PBEsol gives a sheet of LaBiO2I2 (remark: doubtful) an ionization potential (IP) of 6.59 eV.
MS2 gives the (1 0 0) facet of monoclinic LiAg3Cl4 (space group C2/m, No. 12) (d_slab = 6.4 Å) an ionization potential (IP) of 5.99 eV.
r²SCAN gives the point defect Br_S (next to 1 Pt and 2 Sn) in a sheet of SnPt2S6 (substitution level 1/18) an ionization potential (IP) of 5.50 eV.
HSE06 predicts that an ultrathin sheet of CdI2 (in-plane strain εxx = εyy = +1%) has an ionization potential (IP) of 7.01 eV.
WC gives an ultrathin sheet of β-InSe (N = 2 layers) an ionization potential (IP) of 5.73 eV.
PBEsol gives the (11-20) facet of wurtzite SiC (7.7 Å slab, dangling bonds saturated with H) an ionization potential (IP) of 5.15 eV.
PBE predicts that the (0 1 0) facet of monoclinic ordered AlP0.75As0.25 (space group Cm, No. 8) (d_slab = 9.8 Å) has an ionization potential (IP) of 5.59 eV.
PBE+D3 predicts that the (1 1 0) facet of orthorhombic Cs2LiCl3 (space group Cmcm, No. 63) (d_slab = 8.4 Å) has an ionization potential (IP) of 5.23 eV.